Computed values

MnAgTe3 [R-3]; r²SCAN+rVV10; Ag 4d PDOS per atom integrated over occupied states: 9.8; DOS-weighted average of E − E_F over occupied Ag 4d states: -4.43 eV; Mn 3d PDOS per atom integrated over occupied states: 5.6; DOS-weighted average of E − E_F over occupied Mn 3d states: -3.18 eV; Te 5s PDOS per atom integrated over occupied states: 1.9; DOS-weighted average of E − E_F over occupied Te 5s states: -11.24 eV
Mg23La6Se [Fm-3m]; DFT-r2SCAN; La 5d PDOS per atom integrated over occupied states: 2.8; DOS-weighted average of E − E_F over occupied La 5d states: -1.35 eV; La 4f PDOS per atom integrated over occupied states: 0.1; DOS-weighted average of E − E_F over occupied La 4f states: -1.05 eV; Se 4p PDOS per atom integrated over occupied states: 4.4; DOS-weighted average of E − E_F over occupied Se 4p states: -4.10 eV
Pt5YSb [P4/mmm]; DFT-r2SCAN; Sb 5p PDOS per atom integrated over occupied states: 3.3; DOS-weighted average of E − E_F over occupied Sb 5p states: -5.20 eV
Sc5Cu4Zn [P4/mmm]; DFT-r2SCAN; Sc 3d PDOS per atom integrated over occupied states: 2.0; DOS-weighted average of E − E_F over occupied Sc 3d states: -1.85 eV; Cu 3d PDOS per atom integrated over occupied states: 9.7; DOS-weighted average of E − E_F over occupied Cu 3d states: -3.37 eV; Zn 3d PDOS per atom integrated over occupied states: 9.9; DOS-weighted average of E − E_F over occupied Zn 3d states: -7.26 eV
AlCe2Ge6 [C2/m]; DFT-r2SCAN; Ge 4s PDOS per atom integrated over occupied states: 1.3; DOS-weighted average of E − E_F over occupied Ge 4s states: -8.84 eV; Ge 4p PDOS per atom integrated over occupied states: 2.7; DOS-weighted average of E − E_F over occupied Ge 4p states: -3.39 eV
AgVO5Se [Pbcm]; DFT-r2SCAN; Ag 4d PDOS per atom integrated over occupied states: 9.9; centroid of the occupied Ag 4d PDOS (E_VBM = 0): -1.37 eV; V 3d PDOS per atom integrated over occupied states: 2.9; centroid of the occupied V 3d PDOS (E_VBM = 0): -4.31 eV; Se 4p PDOS per atom integrated over occupied states: 2.1; centroid of the occupied Se 4p PDOS (E_VBM = 0): -5.35 eV
LuKSe2 [R-3m]; r²SCAN+rVV10; K 3p PDOS per atom integrated over occupied states: 6.0; centroid of the occupied K 3p PDOS (E_VBM = 0): -13.35 eV; Lu 5d PDOS per atom integrated over occupied states: 1.8; Lu 4f PDOS per atom integrated over occupied states: 14; centroid of the occupied Lu 4f PDOS (E_VBM = 0): -4.18 eV; Se 4p PDOS per atom integrated over occupied states: 4.9
CaNiIn6 [P4/mmm]; DFT-r2SCAN; Ni 3d PDOS per atom integrated over occupied states: 8.9; DOS-weighted average of E − E_F over occupied Ni 3d states: -1.85 eV; In 5s PDOS per atom integrated over occupied states: 1.1; DOS-weighted average of E − E_F over occupied In 5s states: -5.86 eV; In 5p PDOS per atom integrated over occupied states: 2.2; DOS-weighted average of E − E_F over occupied In 5p states: -3.24 eV
Zn13Pt2 [P-1]; DFT-r2SCAN; Pt 5d PDOS per atom integrated over occupied states: 9.4; DOS-weighted average of E − E_F over occupied Pt 5d states: -3.88 eV; Zn 3d PDOS per atom integrated over occupied states: 10; DOS-weighted average of E − E_F over occupied Zn 3d states: -7.92 eV
ZnCa2Ba [I4/mmm]; DFT-r2SCAN; Ba 5p PDOS per atom integrated over occupied states: 6.0; DOS-weighted average of E − E_F over occupied Ba 5p states: -13.91 eV; Zn 3d PDOS per atom integrated over occupied states: 10; DOS-weighted average of E − E_F over occupied Zn 3d states: -7.13 eV
SnInMg6 [P4/mmm]; DFT-r2SCAN; In 5s PDOS per atom integrated over occupied states: 1.7; DOS-weighted average of E − E_F over occupied In 5s states: -5.63 eV; In 5p PDOS per atom integrated over occupied states: 3.6; DOS-weighted average of E − E_F over occupied In 5p states: -2.47 eV; Sn 5s PDOS per atom integrated over occupied states: 1.8; DOS-weighted average of E − E_F over occupied Sn 5s states: -7.49 eV
MnPSe3 [C2/m]; r²SCAN+rVV10; Mn 3d PDOS per atom integrated over occupied states: 5.3; centroid of the occupied Mn 3d PDOS (E_VBM = 0): -2.92 eV; P 3p PDOS per atom integrated over occupied states: 3.0; Se 4p PDOS per atom integrated over occupied states: 4.5; centroid of the occupied Se 4p PDOS (E_VBM = 0): -2.97 eV
MgTiPdAu [F-43m]; DFT-r2SCAN; Ti 3d PDOS per atom integrated over occupied states: 2.9; DOS-weighted average of E − E_F over occupied Ti 3d states: -2.01 eV; Pd 4d PDOS per atom integrated over occupied states: 9.4; DOS-weighted average of E − E_F over occupied Pd 4d states: -3.40 eV; Au 5d PDOS per atom integrated over occupied states: 9.6; DOS-weighted average of E − E_F over occupied Au 5d states: -5.48 eV
Zr5Pb3Ge [P63/mcm]; DFT-r2SCAN; Zr 4d PDOS per atom integrated over occupied states: 3.1; DOS-weighted average of E − E_F over occupied Zr 4d states: -1.72 eV; Pb 6s PDOS per atom integrated over occupied states: 1.4; DOS-weighted average of E − E_F over occupied Pb 6s states: -9.14 eV; Pb 6p PDOS per atom integrated over occupied states: 2.9; DOS-weighted average of E − E_F over occupied Pb 6p states: -2.57 eV
Pt3EuBa4O12 [C2/m]; DFT-r2SCAN; Pt 5d PDOS per atom integrated over occupied states: 7.6; DOS-weighted average of E − E_F over occupied Pt 5d states: -4.08 eV; O 2p PDOS per atom integrated over occupied states: 5.0; DOS-weighted average of E − E_F over occupied O 2p states: -3.08 eV
AgSe [C2/c]; DFT-r2SCAN; Ag 4d PDOS per atom integrated over occupied states: 9.6; DOS-weighted average of E − E_F over occupied Ag 4d states: -4.34 eV; Se 4p PDOS per atom integrated over occupied states: 4.6; DOS-weighted average of E − E_F over occupied Se 4p states: -3.05 eV
BaTa12S16 [Cm]; DFT-r2SCAN; Ba 5p PDOS per atom integrated over occupied states: 6.0; DOS-weighted average of E − E_F over occupied Ba 5p states: -14.87 eV; Ta 5d PDOS per atom integrated over occupied states: 4.1; DOS-weighted average of E − E_F over occupied Ta 5d states: -3.43 eV; S 3p PDOS per atom integrated over occupied states: 4.5; DOS-weighted average of E − E_F over occupied S 3p states: -5.16 eV
WBa3P4 [Pbca]; r²SCAN+rVV10; Ba 5p PDOS per atom integrated over occupied states: 6.0; centroid of the occupied Ba 5p PDOS (E_VBM = 0): -13.04 eV; W 5d PDOS per atom integrated over occupied states: 4.9; P 3p PDOS per atom integrated over occupied states: 4.3; centroid of the occupied P 3p PDOS (E_VBM = 0): -1.78 eV
Ga2In2Mg7 [C2/m]; DFT-r2SCAN; In 5s PDOS per atom integrated over occupied states: 1.5; DOS-weighted average of E − E_F over occupied In 5s states: -5.44 eV; In 5p PDOS per atom integrated over occupied states: 2.8; DOS-weighted average of E − E_F over occupied In 5p states: -2.98 eV; Ga 4s PDOS per atom integrated over occupied states: 1.6; DOS-weighted average of E − E_F over occupied Ga 4s states: -6.09 eV
Sc2S3O9 [P6_3/m]; DFT-r2SCAN; Sc 3d PDOS per atom integrated over occupied states: 1.2; centroid of the occupied Sc 3d PDOS (E_VBM = 0): -3.89 eV; S 3p PDOS per atom integrated over occupied states: 2.0; centroid of the occupied S 3p PDOS (E_VBM = 0): -4.96 eV; O 2p PDOS per atom integrated over occupied states: 4.9; centroid of the occupied O 2p PDOS (E_VBM = 0): -3.39 eV
double perovskite InNaCs2F6; DFT-r2SCAN; F 2p PDOS per atom integrated over occupied states: 5.7; centroid of the occupied F 2p PDOS (E_VBM = 0): -0.65 eV
Zn4Cu5 [I4/mmm]; DFT-r2SCAN; Cu 3d PDOS per atom integrated over occupied states: 9.8; DOS-weighted average of E − E_F over occupied Cu 3d states: -3.29 eV; Zn 3d PDOS per atom integrated over occupied states: 10; DOS-weighted average of E − E_F over occupied Zn 3d states: -7.83 eV
SnTl3Na3O8 [R-3m]; DFT-r2SCAN; Tl 6s PDOS per atom integrated over occupied states: 0.8; centroid of the occupied Tl 6s PDOS (E_VBM = 0): -4.93 eV; Tl 6p PDOS per atom integrated over occupied states: 0.7; centroid of the occupied Tl 6p PDOS (E_VBM = 0): -2.55 eV; Sn 5s PDOS per atom integrated over occupied states: 0.7; centroid of the occupied Sn 5s PDOS (E_VBM = 0): -5.51 eV
W2CsO2F9 [P2/c]; DFT-r2SCAN; F 2p PDOS per atom integrated over occupied states: 5.5; centroid of the occupied F 2p PDOS (E_VBM = 0): -2.09 eV
Ca10Al3Ti4Ta3Si10O50 [P-1]; DFT-r2SCAN; Si 3p PDOS per atom integrated over occupied states: 0.9; centroid of the occupied Si 3p PDOS (E_VBM = 0): -4.13 eV; O 2p PDOS per atom integrated over occupied states: 5.1; centroid of the occupied O 2p PDOS (E_VBM = 0): -2.38 eV
C2H8Cl3CuN [C2/c]; r²SCAN+rVV10; N 2p PDOS per atom integrated over occupied states: 3.4; centroid of the occupied N 2p PDOS (E_VBM = 0): -7.44 eV; H 1s PDOS per atom integrated over occupied states: 0.6; centroid of the occupied H 1s PDOS (E_VBM = 0): -5.58 eV; Cu 3d PDOS per atom integrated over occupied states: 9.4; centroid of the occupied Cu 3d PDOS (E_VBM = 0): -2.02 eV
Cu2UAs2 [P-3m1]; DFT-r2SCAN; U 6d PDOS per atom integrated over occupied states: 2.7; U 5f PDOS per atom integrated over occupied states: 3.0; DOS-weighted average of E − E_F over occupied U 5f states: -0.59 eV; Cu 3d PDOS per atom integrated over occupied states: 9.7; DOS-weighted average of E − E_F over occupied Cu 3d states: -2.87 eV; As 4s PDOS per atom integrated over occupied states: 1.5
C12H11N3O5 [P2_1]; r²SCAN+rVV10; N 2p PDOS per atom integrated over occupied states: 3.2; centroid of the occupied N 2p PDOS (E_VBM = 0): -6.32 eV
Nb3K2O5Cl7 [C2/c]; DFT-r2SCAN; Cl 3p PDOS per atom integrated over occupied states: 5.5; centroid of the occupied Cl 3p PDOS (E_VBM = 0): -1.16 eV
SnCdCuO4 [Imma]; r²SCAN+U; Cu 3d PDOS per atom integrated over occupied states: 9.2; centroid of the occupied Cu 3d PDOS (E_VBM = 0): -3.13 eV; Cd 4d PDOS per atom integrated over occupied states: 9.9; centroid of the occupied Cd 4d PDOS (E_VBM = 0): -6.70 eV; Sn 5s PDOS per atom integrated over occupied states: 0.6; centroid of the occupied Sn 5s PDOS (E_VBM = 0): -6.51 eV
Ti2ZrC2 [R-3m]; DFT-r2SCAN; Zr 4d PDOS per atom integrated over occupied states: 2.9; Ti 3d PDOS per atom integrated over occupied states: 2.7; DOS-weighted average of E − E_F over occupied Ti 3d states: -1.98 eV; C 2p PDOS per atom integrated over occupied states: 3.3; DOS-weighted average of E − E_F over occupied C 2p states: -3.12 eV
OsAg6F12 [R-3]; DFT-r2SCAN; Ag 4d PDOS per atom integrated over occupied states: 9.8; centroid of the occupied Ag 4d PDOS (E_VBM = 0): -1.42 eV; Os 5d PDOS per atom integrated over occupied states: 5.1; centroid of the occupied Os 5d PDOS (E_VBM = 0): -5.38 eV; F 2p PDOS per atom integrated over occupied states: 5.6; centroid of the occupied F 2p PDOS (E_VBM = 0): -4.69 eV